Simulation summary

1. non-crystalline Hf–Ti–Ta–O (19.9 at.% Hf, 8.1 at.% Ti, 4.6 at.% Ta and 67.4 at.% O): r2SCAN+rVV10 (remark: a learned potential made the glass) density 8.011 g/cm³, Young's modulus 131 GPa, mean coordination of the cations 6.21, mean bond length 2.055 Å, formation energy -3.51 eV/atom
2. a-MoWB (atomic ratio Mo:W:B = 45:18:37): DFT-r2SCAN (remark: a learned potential made the glass) density 10.80 g/cm³, mean coordination 11.5, mean bond length 2.602 Å, formation energy -0.0276 eV/atom